| formula | symmetry | system | method | result |
|---|---|---|---|---|
| Ag2CuAlSe4 | I-4, #82 | - | HSE | density of states within about 0.2 eV of the Fermi level 0.636 states/eV per atom |
| Nb3Mo2WC2N4 | Cm | - | MACE-MPA-0 (machine-learned potential) | lowest optical phonon at the zone centre (negative if imaginary) 96.61 cm⁻¹ |
| WPt2Co | Cmcm | - | EAM (force field) | volume 14.6 Å³/atom |
| Ti2Ir3CuSi4 | P-4m2, #115 | on the lattice of Zr2Ir3CuSi4 | r²SCAN | density of states within about 0.2 eV of the Fermi level 0.499 states/eV per atom |